Q: What does rev-vdW-DF2 give for an ordered monolayer of the alkyne C20H38 (R-C≡CH → RCC* + ½ H2, R = octadecyl) on (111) face of bare gold (surface density 3.92 molecules per nm², 2 in each cell) (remark: this kind of calculation missed its lab check; such tilts were far too large; without the herringbone reconstruction)?
A: The mean θ$_{tilt}$ (tail axis to surface normal) is 49.5 degrees.

Q: What does rev-vdW-DF2 give for the reaction Mo(C6H6)* → Mo(cyclo[CCHCHCHCHCH])* + H* on Mo(321) (remark: the barrier may be far too high, as the path may not begin at the reactant's lowest pose)?
A: The d$_{TS}$(C-H), breaking bond is 1.56 Å, the imaginary frequency of the transition state (magnitude, rigid slab) is 1044 1/cm, the transition-state net Bader charge of the adsorbate is -0.42 e and the ΔZPE‡ (forward) is -0.07 eV.

Q: What does ωB97M-V//ωB97X-D3(BJ) give for the ionizing collision of an electron with a free TaF$_{3}$Cl$_{2}$ molecule producing TaF$_{2}$Cl$_{2}$ + F⁺ + 2e (remark: not checked against measurements)?
A: The thermodynamic energy threshold E$_{thr}$ at 0 K is 23.08 eV.

Task: estimate the r2SCAN+rVV10 result for ZrO$_{2}$:Y,F (antipolar Pbca, Y = 6.25% of cations, F = 3.12% of anions) (zero pressure, one Zr$_{30}$Y$_{2}$O$_{62}$F$_{2}$ SQS) (remark: not checked against measurements).
Answer: smallest of the three pseudocubic lattice parameters 5.049 Å, intermediate edge length of the pseudocubic cell 5.108 Å and longest pseudocubic axis 5.275 Å

Q: What does optB88-vdW//r2SCAN+rVV10 give for bis(cyclopentadienyl)cobalt adsorbed on a full inhibitor layer of acetic acid (bound by AcOH + OH* → C2H3O2* + H2O; 3.4 per nm²), less one molecule per cell, on a-SiO$_{2}$ with an OH site density of 4.1 sites/nm² (1.45 nm² supercell) (remark: not checked against measurements; one patch of a glass that a learned potential made; the slab has a lower form)?
A: The molecular adsorption energy (negative if bound) is -0.84 eV.

Q: What does PBEsol ΔSCF on r2SCAN geometries give for In on Si's site next to interstitial Li in diamond cubic Si (Fd-3m) (charge 0, atom: In with 4 Si at 2.46 to 2.57 Å and 1 Li at 2.50 Å, part of the defect) (remark: such values missed their lab check, which had only other elements; one k-point can split like atoms by about 0.3 eV)?
A: The In 3d core-level shift with respect to In_Si in the -1 charge state is 0.53 eV.

Task: estimate the HSE result for Mn on Ta's site in B-Ta2O5 (C2/c) (remark: this method missed its lab check).
Answer: minimum stable charge q$_{min}$ -3 e

Q: What does HSE give for erbium on the tin site in rutile tin(IV) oxide (P4$_{2}$/mnm, no. 136) (remark: a lower state may be missing; the host's gap may be too narrow; not checked against measurements; 4f levels left out)?
A: The (0/−) acceptor level above the valence band is 0.50 eV and the (0/−) acceptor level below the conduction band is 2.36 eV.

Q: What does HSE give for a vacancy of In in zinc-blende InP (F-43m) (charge -2, spin 1/2, about C3v symmetry, nucleus: In with 4 P at 2.56 Å, 6.36 Å from the atom with the most spin, mean of 3 alike) (remark: the isotropic part lacks core polarization)?
A: The ¹¹⁵In HFC tensor principal value closest to zero is 3.43 MHz, the A(¹¹⁵In) principal value (second largest in magnitude) is 3.97 MHz and the largest-magnitude principal value of the ¹¹⁵In hyperfine tensor is 13.7 MHz.

Q: What does HSE06//r2SCAN+rVV10 give for the removal of one surface atom as AlF3(g) on structurally rearranged fluorine-bearing amorphous Al$_{2}$O$_{3}$ that has adsorbed 0.9 HF molecules per square nanometer (1.11 nm² surface cell) (remark: not checked against measurements; a rebuilt layer, which a real surface needn't reach; an upper bound; one patch of a glass that a learned potential made)?
A: The removal energy of the most easily removed site found, with surface species providing any ligands is 3.64 eV.

Q: What does scalar-relativistic CCSD(T) give for an isolated system of one neutral selenium atom and one neutral molybdenum atom (lowest electronic state found, relative to the separated-atom limit) (remark: not checked against measurements)?
A: The pair potential V(r) at r = 1 Å is 170.6 eV, the pair potential V(r) at r = 1.1 Å is 110.4 eV, the pair potential V(r) at r = 1.3 Å is 45.77 eV, the pair potential V(r) at r = 1.4 Å is 28.34 eV, the pair potential V(r) at r = 1.5 Å is 16.66 eV and the pair potential V(r) at r = 1.6 Å is 9.031 eV.

Task: estimate the HSE06 on r2SCAN geometries result for a Zn atom (bonded to 4 O; 3.39 Å from the defect) at an O vacancy (charge 0; the missing O was bonded to 4 Zn; nearest metals Zn at 1.6 Å, Zn at 1.7 Å, Zn at 1.8 Å, Zn at 1.9 Å and Zn at 2.7 Å) in amorphous indium gallium zinc oxide with an atomic ratio of In:Ga:Zn = 1:3:6 (remark: such values missed their lab check; a learned potential made the glass).
Answer: ⁶⁷Zn quadrupole coupling C_Q (eQV_zz/h) 22.6 MHz